formula & case & theory & remark & segregation energy from a substitutional site in bulk WSi2 (negative if bound) [eV] \\
\hline
C11b WSi$_{2}$ with P substituted on W sites at the (112)[1$\bar{1}$0] symmetric tilt grain boundary & on the W site under the strongest compression, 1 solute/0.82 nm² & r²SCAN & not checked against measurements; the solute relaxes over 1 Å off that site & -1.96 \\